Q: What does r2SCAN meta-GGA give for TiNbN [P4/nmm, tetragonal]?
A: The formation energy per atom is -1.25 eV/atom.